{"compound": "hexagonal Nb2VN3", "space_group": "P-6m2", "method": "DFT-r2SCAN", "density ρ [g/cm³]": 7.62, "energy above the convex hull of competing phases [meV/atom]": 65, "atomisation energy per atom [eV per atom]": 6.60, "total density of states (TDOS) at E_F [per eV per atom]": 0.10}
{"compound": "tetragonal CuGe2P2", "space_group": "I41/amd", "method": "DFT-r2SCAN", "density ρ [g/cm³]": 4.63, "energy above the convex hull of competing phases [meV/atom]": 50, "atomisation energy per atom [eV per atom]": 3.75, "total density of states (TDOS) at E_F [per eV per atom]": 0.32}
{"compound": "AlGeSe", "space_group": "R-3m", "method": "vdW-DF-cx", "density ρ [g/cm³]": 4.08}
{"compound": "LiSr2Bi", "space_group": "Fm-3m", "method": "DFT-HSE06", "density ρ [g/cm³]": 4.72}
{"compound": "tetragonal BaNb4O6", "space_group": "P4/mmm", "method": "r2SCAN+rVV10", "density ρ [g/cm³]": 7.01, "energy above the convex hull of competing phases [meV/atom]": -5, "atomisation energy per atom [eV per atom]": 6.94, "total density of states (TDOS) at E_F [per eV per atom]": 0.21}
{"compound": "Sr5PdCd4", "space_group": "P4/m", "method": "DFT-PBEsol", "density ρ [g/cm³]": 5.53, "total density of states (TDOS) at E_F [per eV per atom]": 0.70}
{"compound": "orthorhombic aluminum monoxycarbide (Al2CO)", "space_group": "Pna21", "method": "DFT-r2SCAN", "density ρ [g/cm³]": 3.06, "energy above the convex hull of competing phases [meV/atom]": 81, "atomisation energy per atom [eV per atom]": 5.84, "experiment": "Al2CO (wurtzite, P63mc): density 3.09 g/cm³ (X-ray density)"}
{"compound": "chalcopyrite BeGeN2", "method": "DFT-r2SCAN", "density ρ [g/cm³]": 4.95, "energy above the convex hull of competing phases [meV/atom]": -158, "atomisation energy per atom [eV per atom]": 5.07}